Simulation summary

HSE predicts that a Mn_Al center in zinc-blende AlP (F-43m) (each chemical potential set to the energy per atom of the pure element) (remark: a hybrid suits this metal reservoir poorly; not checked against measurements) has a formation energy with Fermi level in mid gap of 0.78 eV, a most stable charge with Fermi level in mid gap of -1 e, a formation energy with Fermi level at valence band top (charge +1) of 1.08 eV, a formation energy with Fermi level at valence band top (charge 0) of 1.25 eV and a formation energy with Fermi level at valence band top (charge -1) of 1.92 eV. RPBE predicts that Zn diffusion along the coincidence interface of Cu(111) with C-terminated 3C-SiC(-1-1-1) (surface cell ratio 13:9, misorientation 13.9°, ε1 = -1.4% and ε2 = -1.4% in SiC) (remark: the same calculation in r2SCAN missed its lab check; an idealized interface) has an activation energy including any defect formation (along [-101]) of 0.80 eV, an activation energy including any defect formation (along [1-21]) of 0.80 eV, an activation energy in the easiest direction minus the bulk's of -0.84 eV and an activation energy in the easiest direction minus the bulk's, plus the segregation energy of -0.91 eV. binary-encounter-Bethe (BEB) theory on G0W0 levels//ωB97X-D3(BJ) predicts that gaseous PdH(acac) (name: (acetylacetonato)hydridopalladium) (remark: not checked against measurements) has a peak total electron-impact ionization cross section of 22.9 Å² and an electron energy at the peak of the ionization cross section of 80 eV. ωB97X-D3(BJ) gives the product complex of the gas-phase ligand exchange Zr(N(CH3)2)4 + SiH2Cl2 → Zr(N(CH3)2)3Cl + SiH2ClN(CH3)2 (singlet) a Zr-N distance (bond that the reaction breaks) of 2.43 Å, a Zr-N Mayer bond order (bond that the reaction breaks) of 0.33, a Si-Cl distance (bond that the reaction breaks) of 4.13 Å, a Si-Cl Mayer bond order (bond that the reaction breaks) of 0.00, a Zr-Cl distance (bond that the reaction forms) of 2.40 Å and a Zr-Cl Mayer bond order (bond that the reaction forms) of 1.05. r2SCAN+rVV10 predicts that HCl-modified GaN(0001) (7.6 HCl adsorbed per nm², top Ga initially 75% OH-capped and 25% H2O-capped) (lateral cell area of 1.05 nm²) (remark: a rebuilt layer, which a real surface needn't reach; the polar slab has an unscreened field; the starting surface has a lower form) has a number of broken back bonds in the cell of 8. r2SCAN on HSE06 geometries predicts that Ga on P's site in zinc-blende InP (F-43m) (charge +3, spin 1/2, about Cs symmetry, nucleus: P with 4 In at 2.56 to 2.59 Å, 3.21 Å from the atom with the most spin, mean of 2 alike) (remark: this charge is never the stable one; the isotropic part lacks core polarization) has an isotropic ³¹P hyperfine coupling a of 133 MHz and an axial ³¹P hyperfine coupling b (A∥ = a + 2b) of 28.7 MHz. r2SCAN+rVV10 predicts that one Ar atom in MgSiO3 glass (at one cell's bottleneck, in a ring of 3 Mg, 3 Si and 6 O atoms, centred 1.05 Å from the nearest atom of the undisturbed glass, closest contact Ar to Mg 2.29 Å, at the transition state) (remark: a learned potential made the glass; bonds of the glass change; a lower path may be missing) has a Bader charge of Ar of -0.03 e, a largest displacement of an atom of the glass of 1.73 Å, a strain energy of the glass of 2.45 eV and a strain energy that stays once the gas is removed of 0.24 eV. r²SCAN predicts that an O atom (bonded to 1 In, 1 Ga and 2 Zn; 3.98 Å from the defect) at an O vacancy with one H 2.3 Å away (charge -1; as H on metal; the missing O was bonded to 3 In and 1 Ga; the metals nearest to the vacant site are In at 1.9 Å, In at 1.9 Å, Ga at 2.1 Å, In at 2.6 Å and Ga at 3.6 Å) in InGaZnO4 in the amorphous phase (remark: not checked against measurements; a learned potential made the glass; it may ionize in a larger cell; metals trap two of the electrons, and in HSE06 such forms are almost never as stable as charge +1; without the cell's charged background, about 0.2 eV higher per unit of positive charge; with the core hole its sign may differ) has an initial-state O 1s binding-energy shift (relative to its element's mean in the defect-free film) of 0.04 eV and an initial-state O 1s binding-energy shift (relative to the same atom without the defect) of 0.04 eV. RPBE predicts that a single Fe adatom at an A step (with a square microfacet) of Ni(111) (remark: the same calculation in r2SCAN+rVV10 missed its lab check on metal adatoms) has an adsorption energy at the step's foot, from the free atom (negative if bound) of -4.224 eV. ωB97X-D3(BJ) predicts that an intermediate of the gas-phase ligand exchange Ir(Me-amd)(CO)2 + SiH3N(CH3)2 → Ir(N(CH3)2)(CO)2 + SiH3N(C(CH3)(NCH3))(CH3) (singlet, with both the old and the new bonds; Me-amd: N,N'-dimethylacetamidinate) has an entropy at 298 K and 1 bar relative to the separated reactants of -242.0 J/(mol K) and a total Hirshfeld charge on the first reactant's atoms of 0.15 e. RPBE-D3//r2SCAN+rVV10 gives WF6 on clean tetragonal SrTiO3(001) with an outermost SrO layer (0.83 intact molecules per nm²) (remark: not checked against measurements; the real surface's reconstruction is left out) an adsorption energy (negative if bound) of -3.79 eV. r2SCAN+rVV10 predicts that Pt_3 on clean TiC(100) (lowest total energy among the structures sampled, no cluster-surface reaction) (remark: this method missed its lab check) has a binding energy per atom against isolated adatoms (positive if bound) of 0.47 eV, an energy to detach one atom as an isolated adatom of 0.84 eV, an energy per atom relative to the bulk metal of 0.79 eV and a binding energy per atom against free atoms (positive if bound) of 5.32 eV. r2SCAN+rVV10 gives a surface C atom (bonded to 3 H, and to C of the adsorbate; 0.9 Å above the adsorbate-free surface's top heavy atom) beside reacted CF2 (turned into C2H3F2 (with CH3 from the slab, on Si)) on Si(111) with CH3 chemisorbed on all top-layer Si atoms, one per atom (adsorbed at a surface density of 0.87 × 10¹⁴ per cm²) (remark: other products may be lower) a shortest bond length C-H of 1.08 Å, a longest bond length C-H of 1.09 Å and a bond length C-C (to the adsorbate) of 1.49 Å. LDA predicts that polar o-Hf0.5Zr0.5O2 with 6.25% of the cations replaced by Sn (on a (111) polar-phase template at 0% epitaxial strain, in its own energetically favored orientation, one Hf15Zr15Sn2O64 quasirandom configuration) (remark: not checked against measurements) has a calculated band gap (counting any defect levels) of 3.70 eV. B2GP-PLYP-D3(BJ)//ωB97X-D3(BJ) gives the Fe(CO)3⁺ + PF3 + 2e⁻ channel in electron ionization of gas-phase Fe(CO)3(PF3) (remark: not checked against measurements; a ground state's spin is unsure; spin-contaminated) a thermochemical threshold energy at 0 K of 9.16 eV. r²SCAN gives an O vacancy near the interface of Al2SiO5 on GaN(0001) (1.1 Å into the amorphous Al2SiO5 from interface 2, the N face, (000-1), of GaN against Al2SiO5, at a site bonded to 2 Al + 1 Si, Fermi level at the VBM of GaN, against O2 molecules) (remark: one site in one model; a lower structure may be missing; not checked against measurements) a formation energy (charge +2) of 1.99 eV.